First-principles data

formula  space group  system  theory  result
GaCo₂CuO₄  C2/m  (100) in-plane biaxial strain of +2.4%, no out-of-plane cell relaxation  LDA  mean nearest-neighbour distance 1.905 Å; shortest Co–neighbor distance in the first coordination shell 1.878 Å; maximum first-shell bond length around cobalt 1.911 Å
Ga₂CdS₄  Fd3̄m  -2.4% [001] uniaxial strain  MACE-MPA-0+D3(BJ) (machine-learned potential)  energy relative to the unstrained structure 1.216 meV atom⁻¹; uniaxial stress (+ tensile, − compressive) -0.831 GPa